Simulation summary

compound; method; work of separation [J/m²]; shortest distance across [Å]; interface dipole [eV]
AgInO2(01-12) [R-3m] on a GeO2(100) [P4_2/mnm] substrate; r2SCAN+rVV10; 0.815; 1.84; -1.56